First-principles data

When Ir3Pt in Pmmn is calculated with DFT (PBEsol), the lattice constant a is 2.728 Å, the b-axis lattice constant is 3.849 Å and the unit cell dimension c is 10.90 Å.